Calculated properties

We ran PBE0-D3(BJ) on r2SCAN+rVV10 geometries on the reaction Zr-O + HBr → Zr-Br + H-O of one molecule with one Zr-O bond in amorphous Zr2Al2O7 (mean over 3 typical bonds) (remark: the same calculation in r2SCAN+rVV10 missed its lab check on reaction energies; a learned potential made the glass; the search is unsure in glasses with a metal; at some sites the attacked bond doesn't fully break) and found that its energy of the product minus that of the free molecule plus the empty glass is 2.45 eV.
We ran rev-vdW-DF2//r2SCAN+rVV10 on the reaction GeH3SiH3(g) → GeH2SiH3* + H* (dissociative adsorption) at facing atoms of two dimer rows (bare Si and bare Si) on adsorbate-free Si(001)-(2 × 1) (in-plane supercell area of 2.36 nm²) (remark: not checked against measurements) and found that its E(pre-reaction complex) − E(surface) − E(gas-phase reactant) is -0.71 eV.
When the etch step (*N)2(*NH)SiBr + HF(g) → (*N)2SiBrF···*NH2 (HF adding across the Si-N back bond (to *NH)) on β-Si3N4(0001) with 6.0 NH2 and 6.0 NH per nm² (1.50 nm² cell) is calculated with r2SCAN+rVV10 (remark: not checked against measurements), the E_ads = E(surface + reactant) − E(surface) − E(reactant) is -0.82 eV.
When a pair made of an oxygen-on-carbon substitution and an oxygen-on-carbon substitution in 3C-SiC (space group F-43m, cubic) (3C polytype, charge +2, Cs symmetry, atom: the defect's O with the shorter distance to its nearest Si, with 3 Si as neighbours) is calculated with HSE06 at r2SCAN's lattice, the Einstein frequency along the stiffest axis (all other atoms fixed) is 560 cm-1.
When gaseous AsH2(SiH3) (name: (silyl)arsine) is calculated with G0W0@ωB97X-D3(BJ)//ωB97X-D3(BJ), the binding energy of occupied level 1, counted from the highest, with levels of like energy grouped is 9.8 eV, the binding energy of occupied level 2, counted from the highest, with levels of like energy grouped is 11.4 eV, the binding energy of occupied level 3, counted from the highest, with levels of like energy grouped is 12.4 eV, the binding energy of occupied level 4, counted from the highest, with levels of like energy grouped is 13.0 eV, the binding energy of occupied level 5, counted from the highest, with levels of like energy grouped is 13.4 eV and the binding energy of occupied level 6, counted from the highest, with levels of like energy grouped is 17.6 eV.
When a Ga atom (with a share of the trapped electrons; neighbours O at 1.86, 1.94 and 2.00 Å; nearest metal Zn at 2.47 Å; 1.85 Å from the defect) at an O vacancy (charge 0; the missing O was bonded to 2 Ga and 1 Zn; nearest metals Zn at 1.5 Å, Ga at 1.8 Å, Ga at 2.1 Å, Zn at 3.1 Å and Zn at 3.3 Å) in amorphous oxide with a metal composition of In:Ga:Zn = 1:1:2 is calculated with HSE06 on r2SCAN geometries (remark: such values missed their lab check; a learned potential made the glass; includes a lasting rearrangement of the glass), the ⁷¹Ga C_Q is -21.3 MHz and the electric field gradient asymmetry parameter is 0.25.
We ran r2SCAN on tantalum diffusion by exchange with a vacancy in NbB2 (space group P6/mmm, hexagonal) (substituting for Nb, as a complex with a vacant Nb site) and found that its q_Bader(Ta) at the transition state is 1.28 e, its magnetic moment of Ta at the transition state is 0.59 μ_B, its saddle-point relaxation volume is 2.7 Å^3, its shortest Ta–B separation in the transition-state geometry is 2.14 Å and its shortest Ta–Nb separation in the transition-state geometry is 2.74 Å.
When an In atom (bonded to 5 O; to 6 O without the defect; 3.13 Å from the defect) at an O vacancy with one H 2.8 Å away (charge -1; as H on metal; the missing O was bonded to 1 In, 1 Ga and 2 Zn; the metals nearest to the vacant site are Ga at 1.5 Å, In at 1.8 Å, Zn at 2.7 Å, Zn at 2.9 Å and Zn at 3.0 Å) in amorphous In-Ga-Zn oxide (In:Ga:Zn = 3:1:2) is calculated with r2SCAN (remark: such values missed their lab check, which had only other elements; a learned potential made the glass; it may ionize in a larger cell; metals trap two of the electrons, and in HSE06 such forms are almost never as stable as charge +1), the ¹¹⁵In quadrupole coupling C_Q (eQV_zz/h) is -432 MHz and the electric field gradient asymmetry parameter is 0.80.
When Ti_3 adsorbed on C54-phase TiSi2(001), clean surface (lowest-energy isomer located, incl. any surface reaction) is calculated with RPBE (remark: the same calculation in r2SCAN+rVV10 missed its lab check; may include a change of the surface itself; it reacts with the surface, and a lower structure may well be missing; the thin slab distorts; the surface is metastable, as it has a lower form), the energy released per atom when isolated adatoms aggregate into the cluster (positive if exothermic) is -1.64 eV, the E/atom above the bulk metal is -0.14 eV and the average binding energy per atom of the supported cluster, free-atom reference (positive = bound) is 4.95 eV.
When a lone cobalt atom on rhodium (111) carrying 25% of a monolayer of chlorine is calculated with RPBE (remark: the same calculation in r2SCAN+rVV10 missed its lab check on metal adatoms; the added element's arrangement is assumed), the adatom adsorption energy E_ads (gas-phase atom as zero, negative if bound) is -3.582 eV.
When Rh substituting for one Ru atom at a depth of 2.1 Å in Ru(0001) is calculated with rev-vdW-DF2 (remark: this method missed its lab check on pure metals), the substitution energy of Rh for Ru relative to bulk Rh and bulk Ru is 0.15 eV and the segregation energy relative to the equivalent site 4.2 Å below the surface (negative if this site is favored) is 0.20 eV.
We ran r2SCAN on an O atom (bonded to 1 Ga and 2 Zn; 2.90 Å from the defect) at an O vacancy holding two H (charge 0; as two H on metals; the missing O was bonded to 2 Ga and 1 Zn; nearest metals Ga at 1.7 Å, Ga at 1.9 Å, Zn at 2.0 Å, Ga at 3.0 Å and Ga at 3.2 Å) in non-crystalline Ga-Zn oxide of metal composition Ga:Zn = 5:1 (remark: such values missed their lab check; a learned potential made the glass) and found that its ¹⁷O QCC (C_Q) is 5.21 MHz and its electric field gradient asymmetry parameter is 0.46.
When the band of the antisymmetric Si-C stretch of CH3 bonded to Si (mixed with the rock of CH3 bonded to Si; motion of the slab's own bonds; 2 modes per cell) at the reacting site after the step O-H* + SiMe3Cl → O-SiMe3* + HCl on amorphous SiO2 surface with 4.1 OH groups per nm² (in-plane cell area of 1.5 nm²) is calculated with rev-vdW-DF2 (remark: not checked against measurements; one small patch, and a learned potential made the glass; the product may have lower forms; less sure, as it couples to atoms that were held), the integrated IR absorption intensity per cell, polarised along the surface normal is 32 km/mol.
We ran r2SCAN+rVV10 on r2SCAN geometries on an extra W atom in amorphous GeSe (charge +5, Fermi level at mid-gap, mean over cells' lowest sites) (remark: not checked against measurements; a learned potential made the glass) and found that its incorporation energy with respect to bulk W is 3.42 eV and its solution energy referenced to the isolated W atom is -4.93 eV.
We ran PBEsol on r2SCAN+rVV10 geometries on a free-standing (0001) film of 6 cation layers cut from wurtzite (P63mc) GaN (2×2 cell, with 1 × (N³⁻ added on the positive face and N³⁻ taken off on the negative face) per 35 Å² cell) (remark: not checked against measurements; unsure, as the film's gap is nearly or fully closed in r2SCAN+rVV10) and found that its E_surf (mean of both faces) is 2.6 J/m^2, its ΔE vs. bulk WZ (P63mc) is 483.4 meV per cation, its E(film with charges on its faces) − E(bare film), per charge pair is -1.926 eV and its vacuum level offset ΔE_vac (positive polar face minus negative polar face) is -1.01 eV.
We ran B3LYP-D4/C-PCM on the second intermediate in the aqueous cleavage of the Si-N bond of Si(NH2)F2-NHSiH3 (a cluster model of silicon nitride) by F⁻ with NH4⁺ (3 further explicit waters, etchant at 1 mol/L, its parts already together, associative path; at this point: adduct) and found that its Si-N bond distance (bond to the leaving group) is 1.707 Å.
When a phosphorus-on-aluminum substitution in ScAl7N8 (space group Cm, monoclinic) (alloy with ordered site occupancy, 2a crystallographic site with 4 adjacent nitrogen atoms, 1.91 Å away on average) is calculated with HSE06 (remark: a charge may not be stable; the host's gap may be too narrow), the (−2/−4) charge transition level below the CBM is 0.21 eV.
We ran HSE06 on an ordinary As-As bond with 2 additional hydrogen atoms close to the interface between an Al2O3 overlayer and As-terminated In0.5Ga0.5As(001) (interface 2: In0.5Ga0.5As(001)/Al2O3, lower In0.5Ga0.5As face, As termination, 1.2 Å into In0.5Ga0.5As) (remark: one site in one model; the passivant doesn't stay bonded at the defect; its depth differs with its charge) and found that its total spin moment in charge state +2 is 0.00 μ_B.
When a 2-atom Rh cluster on hydroxylated monoclinic HfO2(-111), with 2.3 terminal OH and 2.3 bridging OH per nm² (unreacted with the surface) is calculated with rev-vdW-DF2 (remark: the same calculation in r2SCAN+rVV10 missed its lab check; rests on an intact structure that is metastable against reacting with the surface), the E_upright/heaped − E_flat is 1.15 eV.
We ran HSE06 on r2SCAN+rVV10 geometries on a parallel bilayer of GaSe-type AlS in AbbA BccB stacking (atomic planes listed from the bottom, A/B/C for anions and a/b/c for cations) (remark: not checked against measurements) and found that its difference in mean electrostatic potential at the atomic sites (upper layer minus lower) is 10.6 mV.
We ran r2SCAN+rVV10 on Ca/Ta co-substituted ZrO2 (monoclinic, P21/c) with cation fractions of 6.25% and 12.5%, respectively (zero stress, one Zr26Ta4Ca2O64 special quasirandom structure (SQS)) (remark: not checked against measurements) and found that its total energy difference with respect to the polar Pca2_1 polymorph is -46.5 meV per formula unit.
We ran r2SCAN on an O atom (bonded to 2 In and 2 Ga; 3.60 Å from the defect) at interstitial H (charge -1; as H on metal; nearest metals In at 1.8 Å, Ga at 2.4 Å, Ga at 2.9 Å, In at 2.9 Å and Zn at 3.0 Å) in amorphous oxide with a metal composition of In:Ga:Zn = 3:2:1 (remark: such values missed their lab check; a learned potential made the glass; usually not the lowest form at this charge) and found that its ¹⁷O QCC (C_Q) is -2.26 MHz and its electric field gradient asymmetry parameter is 0.29.
When a molybdenum interstitial in α-Al2O3 (total magnetic moment 1 μB for q = -1 and 0 μB for q = -2) is calculated with HSE06 (remark: one charge is never the lowest (negative U)), the (−1/−2) charge transition level above the VBM is 6.71 eV and the (−1/−2) charge transition level below the CBM is 1.40 eV.
We ran DD-r2SCAN + one-dimensional multiphonon theory with HSE06 coupling on a phosphorus-on-oxygen substitution in β-Ga2O3 (O site type: 3 × Ga at mean 1.87 Å, spin polarization 1 μB at q = +2 and 0 μB at q = +1, metastable minimum used for q = +2) (remark: one charge is never the lowest (negative U); the host also self-traps holes; from an extrapolated curve; the repulsion is overstated; such values missed their lab check badly, and real capture can be far faster) and found that its hole trapping cross-section at 300 K, direct multiphonon mechanism, trap charge +1 before capture is 1.4e-21 cm².